Task: estimate the G0W0@r2SCAN result for Cs₂SbBrCl₄ (I4mm, #107).
Answer: calculated excess of the least direct gap over the band gap by G0W0, before the exciton 0.30 eV

Q: What does G0W0@r2SCAN give for Li3AlP2 (Ibam)?
A: The calculated excess of the least direct gap over the band gap by G0W0, before the exciton is 0.00 eV.

Q: What does G0W0@r2SCAN give for NaSH (R3m, #160)?
A: The calculated excess of the least direct gap over the band gap by G0W0, before the exciton is 0.00 eV.

Task: estimate the G0W0@r2SCAN result for the sodium cadmium bromide NaCdBr₃ (R3̄, #148).
Answer: calculated excess of the least direct gap over the band gap by G0W0, before the exciton 0.12 eV

Q: What does G0W0@r2SCAN give for Ba₃Si₂B₆O₁₆ (P1̄, #2)?
A: The calculated excess of the least direct gap over the band gap by G0W0, before the exciton is 0.09 eV.

Task: estimate the G0W0@r2SCAN result for Na3AlAs2 (Ibam).
Answer: calculated excess of the least direct gap over the band gap by G0W0, before the exciton 0.13 eV

Q: What does G0W0@r2SCAN give for anhydrite (CaSO4) (Cmcm)?
A: The calculated excess of the least direct gap over the band gap by G0W0, before the exciton is 0.52 eV.

Task: estimate the G0W0@r2SCAN result for the cesium lithium tin oxide Cs₂Li₂SnO₄ (P1̄, #2).
Answer: calculated excess of the least direct gap over the band gap by G0W0, before the exciton 0.02 eV